Computed values

compound, system, theory, remark, ⁷¹Ga NMR quadrupolar coupling parameter C_Q [MHz], asymmetry parameter η of the electric field gradient tensor
"amorphous mixed oxide of indium, gallium and zinc in the atomic proportions 1:3:2", "Ga atom (bonded to 4 O at 1.80 to 1.89 Å) (the highest in coupling of 4 such), defect-free quenched configuration #4", r2SCAN, such values missed their lab check; a learned potential made the glass, -11.9, 0.86